Relaxed structures from a DFT study of the reaction Ni(tmeda)Cl2* → Ni(CH3N(CH2)CH2CH2N(CH3)CH3)Cl2* + H* on Al/Ni-terminated NiAl(110) precovered with 5.5 C2H5 per nm²

They can include metastable forms and reference structures, such as a clean host or a free molecule. Learned potentials proposed many of the starting structures, and made any amorphous part.

A slab (Al56C18H45Ni56), relaxed in rev-vdW-DF2 with the first 56 atoms held:
175
Lattice="14.112 0 0 -4.704 11.6418 0 0 0 27.5" pbc="T T F"
Ni 0 0 6
Ni 7.056 0 6
Al 4.704 0.832 6
Al 11.76 0.832 6
Ni 2.352 1.663 6
Ni 9.408 1.663 6
Al 0 2.495 6
Al 7.056 2.495 6
Ni 4.704 3.326 6
Ni 11.76 3.326 6
Al 2.352 4.158 6
Al 9.408 4.158 6
Ni 0 4.989 6
Ni 7.056 4.989 6
Al -2.352 5.821 6
Al 4.704 5.821 6
Ni 2.352 6.652 6
Ni 9.408 6.652 6
Al 0 7.484 6
Al 7.056 7.484 6
Ni -2.352 8.316 6
Ni 4.704 8.316 6
Al 2.352 9.147 6
Al 9.408 9.147 6
Ni 0 9.979 6
Ni 7.056 9.979 6
Al -2.352 10.81 6
Al 4.704 10.81 6
Ni 3.528 0 8.037
Ni 10.584 0 8.037
Al 1.176 0.832 8.037
Al 8.232 0.832 8.037
Ni 5.88 1.663 8.037
Ni 12.936 1.663 8.037
Al 3.528 2.495 8.037
Al 10.584 2.495 8.037
Ni 1.176 3.326 8.037
Ni 8.232 3.326 8.037
Al -1.176 4.158 8.037
Al 5.88 4.158 8.037
Ni 3.528 4.989 8.037
Ni 10.584 4.989 8.037
Al 1.176 5.821 8.037
Al 8.232 5.821 8.037
Ni -1.176 6.652 8.037
Ni 5.88 6.652 8.037
Al 3.528 7.484 8.037
Al 10.584 7.484 8.037
Ni 1.176 8.316 8.037
Ni 8.232 8.316 8.037
Al -1.176 9.147 8.037
Al 5.88 9.147 8.037
Ni -3.528 9.979 8.037
Ni 3.528 9.979 8.037
Al 1.176 10.81 8.037
Al 8.232 10.81 8.037
Al 4.744 0.822 10.041
Al 11.751 0.801 9.994
Ni 9.354 1.609 10.033
Al 7.06 2.473 10.032
Ni 4.72 3.343 9.965
Ni 11.794 3.319 10.022
Al 4.722 5.794 10.023
Al 0.038 7.455 9.989
Al 7.076 7.456 9.999
Ni -2.351 8.255 10.045
Ni 4.701 8.269 10.03
Ni 7.108 9.983 10.024
Al -2.359 10.785 10.035
Ni 2.35 1.64 10.057
Al 0.034 2.456 10.068
Al 2.355 4.124 10.073
Al 9.437 4.138 10.066
Ni 7.104 4.979 10.063
Al 11.773 5.782 10.082
Ni 2.381 6.641 10.104
Al 2.389 9.135 10.095
Al 9.441 9.114 10.08
Ni 0.095 9.996 10.071
Al 4.681 10.762 10.064
Ni 0.022 4.945 10.15
Ni 9.402 6.588 10.212
Ni 9.4 11.59 10.198
Ni 2.388 11.613 10.282
Ni 12.865 1.581 11.862
Ni 5.929 1.673 11.934
Ni 8.24 3.285 11.922
Ni 3.599 4.973 11.948
Ni 5.932 6.593 11.885
Ni -1.085 6.688 11.906
Ni 8.174 8.24 11.892
Ni 1.148 8.281 11.937
Ni -1.174 11.634 11.892
Ni 5.888 11.586 11.89
Al 10.572 2.412 12.004
Ni 10.586 4.937 12.045
Al 5.934 9.104 12.017
Al -1.156 9.174 11.953
Ni -3.482 9.982 12.036
Al 3.624 2.502 12.063
Ni 1.192 3.286 12.064
Al 5.889 4.118 12.15
Ni 3.572 9.911 12.085
Al -1.211 4.066 12.206
Al 1.268 5.744 12.168
Al 10.656 7.466 12.194
Al 1.24 0.814 12.265
Al 3.644 7.417 12.255
Al 1.167 10.784 12.437
Al 8.301 0.787 12.507
Al 8.224 5.742 12.523
Al 8.218 10.752 12.463
C 0.49 6.842 13.771
H -3.728 9.7 13.832
H 0.923 3.105 13.92
H 10.871 5.066 13.879
H -0.619 6.902 13.884
H 0.785 7.919 13.876
C 10.499 8.57 13.933
C 1.087 1.985 14.002
C 11.865 4.517 13.979
C 3.607 8.573 14.005
H 3.483 9.7 13.967
H 9.505 8.294 14.317
H -0.593 11.061 14.301
H 0.12 1.65 14.41
H -1.624 5.3 14.437
C 0.512 11.115 14.374
H 5.42 0.543 14.549
H 12.369 0.527 14.472
C 8.286 1.29 14.504
H 8.609 2.347 14.521
H 2.66 8.264 14.466
C 7.878 11.085 14.473
H 11.04 2.56 14.571
C 8.126 5.987 14.568
H 5.738 8.623 14.591
H 6.895 10.614 14.646
H 3.165 2.209 14.692
H 7.833 7.037 14.741
H -1.564 8.734 14.709
H 7.228 1.308 14.813
H 6.136 5.155 14.948
C 2.209 1.769 15.027
C 11.645 3.383 14.987
H 0.651 5.058 15.05
H 9.155 5.879 14.958
H 2.142 6.005 14.976
C 1.044 6.086 15.004
C 4.765 8.258 14.964
C -2.556 8.368 15.024
H 4.88 7.172 15.107
H 10.202 0.532 15.238
H 2.403 0.701 15.207
H 7.451 3.997 15.2
H 12.602 2.941 15.306
C 7.172 5.055 15.316
H -2.445 7.305 15.294
C 9.132 0.475 15.481
H 0.737 9.222 15.475
H -4.263 11.088 15.462
H 4.161 11.05 15.476
C 0.979 10.291 15.577
C 8.814 10.753 15.636
H 2.064 10.368 15.733
H 8.85 9.674 15.84
H 11.12 3.74 15.891
H 0.76 6.596 15.941
H -2.821 8.917 15.945
H 1.959 2.235 15.997
H 4.602 8.719 15.954
H 7.154 5.275 16.399
H 9.008 0.837 16.518
H 0.491 10.64 16.505
H 8.47 11.246 16.564
